Q: What does transition-state theory on r²SCAN+rVV10 (no better than guessing on published processes) give for the initial uptake of SiH2Cl2 with no inhibitor on bare Si0.5Ge0.5(100), with buckled dimers (p(2×2)) versus amorphous Al2O3 with 7.2 OH per nm² (precursor at 10 Pa) (remark: this method missed its lab check on sticking probabilities; first steps on ideal surfaces, not a film's selectivity; one patch of a glass that a learned potential made; the limits are for a further step that takes 1 s or no time; the slab has a lower form; this approach missed its lab check on selectivity; uptake on Al2O3 may be too high; uptake on bare SiGe may be too low)?
A: The lower bound on the uptake rate ratio of bare SiGe to Al2O3 at 500 °C (in orders of magnitude) is -4.5, the lower bound on the uptake rate ratio of bare SiGe to Al2O3 at 600 °C (in orders of magnitude) is -5.5, the upper bound of the log10 uptake rate on bare SiGe relative to Al2O3 at 500 °C is -2.7 and the upper bound of the log10 uptake rate on bare SiGe relative to Al2O3 at 600 °C is -2.6.

Q: What does PBEsol (partly with r²SCAN force constants) + T-matrix and Boltzmann transport give for Ge at the Al position (Ge(Al)) in α-Al2O3 (q = -1, w/o free-carrier scattering, directional avg.) (remark: the same calculation in r2SCAN missed its lab check on dopants that give free carriers; the defect's scattering is probably a little low)?
A: The lattice thermal conductivity κL (300 K, 1e17 defects/cm³) is 36.4 W m⁻¹ K⁻¹, the kL (300 K, defect conc. 1e18 cm⁻³) is 36.2 W m⁻¹ K⁻¹, the lattice heat conductivity for 1 × 10¹⁹ defects per cubic centimeter at 300 K is 34.6 W m⁻¹ K⁻¹, the lattice thermal conductivity at 300 K for a defect concentration of 1 × 10²⁰ cm⁻³ is 26.7 W m⁻¹ K⁻¹ and the κL at 300 K with 1 × 10²¹ defects/cm³ is 13.5 W m⁻¹ K⁻¹.

Task: estimate the RPBE result for Cu at the coincidence interface of Mo(110) with Ru(0001) (one solute atom per 1.05 nm², matched at 15:16 surface cells, rotated by 24.7°, Ru strained by 3% and 0.9%) (remark: the same calculation in r2SCAN missed its lab check; an idealized interface, with no sites tried inside the Ru).
Answer: Rice-Wang change in work of separation per solute atom, solute on the Ru fracture surface (negative if embrittling) -0.11 eV

Q: What does HSE06 on r²SCAN geometries give for an O atom (neighbours Zn at 1.92 Å (which has 4 O), Zn at 1.94 Å (4 O), In at 2.05 Å (3 O); 2.83 Å from the defect) at an O vacancy (charge +1; the missing O was bonded to 2 In and 2 Zn; nearest metals In at 1.8 Å, In at 2.3 Å, Zn at 2.5 Å, Zn at 2.9 Å and Zn at 2.9 Å) in amorphous In-Zn-O with In:Zn = 1:3 (remark: a learned potential made the glass; it may ionize in a larger cell; this form is never the stable one in HSE06)?
A: The Ns↑ − Ns↓ in the atom's PAW sphere is 0.009 electrons and the p-orbital spin population in the atom's PAW sphere is 0.100 electrons.

Task: estimate the ωB97M-V/SMD//B3LYP-D4 with 12 explicit outer waters and a learned potential's vibrations result for the aqueous conversion of [BiCl2(OH)(H2O)2] (square pyramidal, singlet) to [BiCl2(OH)(H2O)3] (pentagonal pyramidal, singlet) (reaction balanced with liquid water) (remark: not checked against measurements; unsure by about 10 kJ/mol).
Answer: Gibbs energy change under standard-state conditions at 25 °C 7.0 kJ/mol

Task: estimate the r²SCAN+rVV10 result for a shorted capacitor of polar (Pca21) Hf0.5Zr0.5O2 (111) between V(111) electrodes (6 cation planes thick, ordered alloy, bcc V strained to fit the film, abrupt single-domain model, polarization counted from cubic fluorite) (remark: not checked against measurements; an electrode reconstructed).
Answer: normalized out-of-plane polarization P/P_bulk in the middle of the film 105 %

Task: estimate the LAK on r²SCAN geometries result for a Zn atom (bonded to 4 O; 3.73 Å from the defect) at an O vacancy holding two H (charge 0; as two H on metals; the missing O was bonded to 3 In; nearest metals In at 2.0 Å, In at 2.3 Å, In at 2.8 Å, Zn at 3.5 Å and Zn at 3.6 Å) in amorphous In-Zn-O with In:Zn = 1:5 (remark: such values missed their lab check; a learned potential made the glass).
Answer: QCC C_Q for Zn-67 -17.6 MHz

Q: What does PBE0-D3(BJ)//ωB97X-D3(BJ) give for the gas-phase dissociative electron attachment e⁻ + TaMeCl4 → TaCl4⁻ + CH3 (remark: not checked against measurements; a ground state's spin is unsure)?
A: The thermodynamic threshold (T = 0 K) is 0.53 eV.

Q: What does rev-vdW-DF2//r²SCAN+rVV10 give for the reaction C (adatom) + Ge (top layer) → C (top layer) + Ge (adatom) (incorporation of an adatom) on clean Si(001)-(2×1) with its surface layer replaced by Ge (cell cross-section 2.36 nm² parallel to the surface) (remark: not checked against measurements; includes a rearrangement of the surface)?
A: The E_inc (negative = favorable) is -1.42 eV.

Task: estimate the transition-state theory on rev-vdW-DF2//r²SCAN+rVV10 result for the reaction GeH4 → GeH3* + H* (opening one of the surface's Si-Si bonds) on Si(110) covered by a monolayer of hydrogen (one atom bound to each uppermost Si) (1.25 nm² surface unit cell, gas-phase pressure of 10 Pa) (remark: this method missed its lab check on sticking probabilities; with estimated vibrations).
Answer: log10 of the rate constant from the adsorbed state in s⁻¹ at 250 °C -10.9

Q: What does r²SCAN-D4//ωB97X-D3(BJ) give for the gas-phase ion-pair formation e⁻ + Ru(iPrCp)2 → Ru(iPrCp)⁺ + iPrCp⁻ + e⁻ (remark: not checked against measurements)?
A: The thermodynamic threshold (T = 0 K) is 9.72 eV.

Q: What does ωB97M-V//ωB97X-D3(BJ) give for gaseous POF3 (name: phosphoryl fluoride) (remark: not checked against measurements)?
A: The ionization energy without geometry relaxation is 13.32 eV, the adiabatic IE is 12.39 eV, the adiabatic electron affinity is 0.14 eV and the VDE (anion) is 3.17 eV.

Task: estimate the r²SCAN ΔSCF on r²SCAN+rVV10 geometries result for a C atom (in CO; bonded to O, and to C and Si of the surface) of reacted CO (turned into C2H3O (with CH3 from the slab, on Si)) on α-cristobalite SiO2(101) surface with 4.9 Si-CH3 groups per nm² (surface concentration Γ = 0.61 nm⁻²) (remark: its lab check passed, but had no case like this; other products may be lower; less sure, as electrons probably drifted into a level that the hole pulls down).
Answer: C 1s binding energy (referenced to the vacuum level of the adsorbate-free surface, calibrated to one measured line) 291.86 eV

Q: What does HSE give for the O–vacancy complex (O(N)–V(Al)) in wurtzite AlN in P63mc, no. 186 (charge +1, spin 3/2, about Cs symmetry, nucleus: Al with 4 N at 1.87 to 1.89 Å, 1.89 Å from the atom with the most spin) (remark: a state with opposed spins is lower; the ground state is unsure; the isotropic part lacks core polarization)?
A: The aluminum-27 A-tensor principal value closest to zero is -8.96 MHz, the intermediate-magnitude principal component of A(²⁷Al) is -9.98 MHz and the principal ²⁷Al hyperfine coupling of largest magnitude is -10.1 MHz.

Q: What does rev-vdW-DF2 on r²SCAN+rVV10 geometries give for one Mo adatom on freestanding perfect 1H-WSe2 monolayer with the in-plane lattice expanded by 2% biaxially (remark: not checked against measurements; the top is a crossing of two electronic states; a trap on the path costs more to leave; assumes that the spin changes freely)?
A: The activation energy for penetration of the sheet from the site where it lands is 0.20 eV.

Task: estimate the rev-vdW-DF2 result for N2O on Ir(111).
Answer: closest N(ads)–Ir(surf) contact 1.98 Å, closest O(ads)–Ir(surf) contact 2.05 Å, d(N–N) in the adsorbate 1.20 Å and d(N–O) in the adsorbate 1.35 Å